First-principles data

compound, case, functional, remark, result
reaction 9 Mo(s) + Al(CH3)3(g) → Mo3Al(s) + 3 Mo2C(s) + 9/2 H2(g), -, rev-vdW-DF2, "this method missed its lab check, putting depositions too far uphill", electronic reaction energy -1.52 eV; reaction free energy with each gas at 1 bar (200 °C) -3.78 eV; reaction free energy with each gas at 1 bar (300 °C) -4.08 eV; reaction free energy with each gas at 1 bar (400 °C) -4.39 eV
SiBr2I2 adsorbate on the silicon-terminated (112) face of tetragonal-phase MoSi2, -, r2SCAN+rVV10//rev-vdW-DF2, the same calculation in rev-vdW-DF2 missed its lab check on binding energies; an adsorbate has partly split, harmonic free energy of adsorption at 10 Pa (200 °C) -0.46 eV; harmonic free energy of adsorption at 10 Pa (300 °C) -0.21 eV; harmonic free energy of adsorption at 10 Pa (400 °C) 0.04 eV
amorphous SiO2 with 4.1 OH per nm², "tetrakis(dimethylamido)hafnium adsorbed on a full inhibitor layer of pivalic acid (bound by tBuCOOH + OH* → C5H9O2* + H2O; 2.8 per nm²), 1.45 nm² cell, gas at 10 Pa", transition-state theory on ωB97M-V//r2SCAN+rVV10, not checked against measurements; one patch of a glass that a learned potential made; the slab has a lower form; with estimated vibrations, "log10 of the equilibrium fractional coverage by the intact molecule, ignoring reactions (250 °C) -8.0"
gas-phase dissociation BeMe → Be + CH3, -, ωB97M-V//ωB97X-D3(BJ), not checked against measurements, bond dissociation energy at 0 K 2.10 eV
aqueous-phase Si–N bond cleavage by H2O in the silicon nitride model cluster Si(NH2)2F-NH2, "pure water, 3 explicit water molecules added, via the associative pathway", DLPNO-CCSD(T)/CBS//B3LYP-D4 plus ωB97M-V/SMD solvation, this method missed its lab check; ωB97M-V's Si-N barriers are far below those from measured etch rates, "Gibbs energy barrier at 25 °C (largest rise from the reactants or any minimum reached first) 76.4 kJ/mol; log10 of the Eyring rate per bond in s⁻¹ (25 °C, in pure water) -0.6"
clean (111) surface of platinum, "MoO2Cl2 adsorbed on a full inhibitor layer of bis(dimethylamino)dimethylsilane (bound by SiMe2(NMe2)2 → SiC6H17N2* + ½ H2; 1.2 per nm²), supercell area of 1.67 nm²", transition-state theory on rev-vdW-DF2//r2SCAN+rVV10, not checked against measurements; with estimated vibrations, Arrhenius activation energy of molecular desorption (400 °C) 1.21 eV; log10 of the rate constant of molecular desorption in s⁻¹ (250 °C) 5.7; log10 of the rate constant of molecular desorption in s⁻¹ (400 °C) 8.3; log10 of the rate constant of molecular desorption in s⁻¹ (550 °C) 10.0
the reaction cyclo[CH(O)CH2CH2CHCHCH]* → cyclo[CCH(O)CH2CH2CHCH]* + H* on Ru(10-11), -, rev-vdW-DF2, this method missed its lab check, activation barrier from the adsorbed reactant 0.32 eV
Mo(C6H6)(NH3) adsorbed on the Mo/N-terminated (001) surface of β-Mo2N, -, rev-vdW-DF2, "this method missed its lab check; close to its periodic image, so may depend on the cell's size; some starts fell apart, so it may be short-lived", "formation energy (against Mo(s), CH4(g), NH3(g) and H2(g)) 4.81 eV"
parallel bilayer of BN midway between Ab Bc and Ab Ca stacking, "anions in capital letters, lowest plane first, electric field D/ε0 applied along the stacking axis, positive bottom to top, atoms not allowed to move", LDA, not checked against measurements, energy relative to Ab Bc stacking at -2 V/nm 3.75 meV per unit cell; energy relative to Ab Bc stacking at -1 V/nm 4.20 meV per unit cell; energy relative to Ab Bc stacking at -0.4 V/nm 4.47 meV per unit cell; energy relative to Ab Bc stacking at 0 V/nm 4.65 meV per unit cell; energy relative to Ab Bc stacking at 0.4 V/nm 4.83 meV per unit cell; energy relative to Ab Bc stacking at 1 V/nm 5.10 meV per unit cell
pyrrole adsorbed on bare Cu2O(111), "not dissociated, surface concentration 0.81E14 cm-2", ωB97M-V//r2SCAN+rVV10, "the surface is metastable, as it has a lower form", adsorption energy (negative if bound) -1.76 eV
(110) surface of molybdenum with a 2×1 superstructure of oxygen in threefold hollows at half-monolayer coverage, "N atom (in N2; bonded to N) of reacted N2O (split into N2 (on Mo) and O (on Mo)), adsorbate coverage of 0.89 per nm²", PBEsol ΔSCF on r2SCAN+rVV10 geometries, not checked against measurements; other products may be lower, "core-level N 1s binding-energy shift (relative to N bonded to N and O in gaseous N2O, after adding the adsorbate-free surface's work function) -8.28 eV"
amorphous In-Ga-Zn oxide (In:Ga:Zn = 2:1:1), "Zn atom (bonded to 5 O at 2.02 to 2.37 Å), defect-free, quenched sample 6", LAK on r2SCAN geometries, such values missed their lab check; a learned potential made the glass, quadrupole coupling C_Q of ⁶⁷Zn -10.7 MHz
neutral Sn atom interacting with a neutral Ba atom in vacuum, "lowest electronic state found, relative to the separated-atom limit", scalar-relativistic MP2, not checked against measurements, interaction energy (0.45 Å apart) 5021.7 eV; interaction energy (0.5 Å apart) 3700.4 eV; interaction energy (0.6 Å apart) 2056.9 eV; interaction energy (0.7 Å apart) 1223.9 eV; interaction energy (0.8 Å apart) 778.6 eV; interaction energy (0.9 Å apart) 496.1 eV
gas-phase dissociative electron attachment e⁻ + MoMeF4 → MoF4 + CH3⁻, -, ωB97M-V//ωB97X-D3(BJ), not checked against measurements, thermochemical threshold energy at 0 K 1.77 eV
O impurity at the coincidence-matched Ir(111)/bilayer-graphene heterointerface, "0.83 nm² per solute atom, 13:16 coincidence of surface unit cells, 13.9° in-plane rotation, strain in graphene of -0.5% and -0.5%", rev-vdW-DF2, "the same calculation in r2SCAN missed its lab check; an idealized interface, with no sites tried inside the graphene", Rice-Wang change in the work of separation per solute atom (negative if embrittling) (solute on the graphene fracture surface) 2.71 eV
amorphous InGaZnO4 of low density (4.75 g/cm³), "In atom (bonded to 3 O and 1 H; to 4 O without the defect; 1.96 Å from the defect) at an O vacancy holding one H (charge -1; as H on metal; the missing O was bonded to 2 In and 1 Ga; nearest metals Ga at 1.9 Å, In at 2.0 Å, In at 3.1 Å, Zn at 3.1 Å and In at 3.8 Å)", r²SCAN, "not checked against measurements; a learned potential made the glass; it may ionize in a larger cell; metals trap two of the electrons, and in HSE06 such forms are almost never as stable as charge +1; without the cell's charged background, about 0.2 eV higher per unit of positive charge; with the core hole its sign may differ", initial-state In 1s binding-energy shift (relative to its element's mean in the defect-free film) 0.49 eV; initial-state In 1s binding-energy shift (relative to the same atom without the defect) 0.57 eV